Computed values

the Wannier-Mott model (on r²SCAN's masses and permittivity) predicts that ZnBe$_{4}$Se$_{5}$ in No. 4 (remark: by the Wannier-Mott model) has a calculated binding energy of the exciton that the optical gap counts of 0.14 eV.

the Wannier-Mott model (on r²SCAN's masses and permittivity) gives Al$_{34}$(NH)$_{4}$(NH$_{2}$)N$_{31}$ in No. 8 (remark: by the Wannier-Mott model) a calculated binding energy of the exciton that the optical gap counts of 0.24 eV.

the Wannier-Mott model (on r²SCAN's masses and permittivity) gives ZnSnP$_{2}$ in No. 115 (remark: by the Wannier-Mott model) a calculated binding energy of the exciton that the optical gap counts of 0.01 eV.

the Wannier-Mott model (on r²SCAN's masses and permittivity) gives Li3NdAs2 in P-3m1, #164 (remark: by the Wannier-Mott model; 4f levels left out) a calculated binding energy of the exciton that the optical gap counts of 0.01 eV.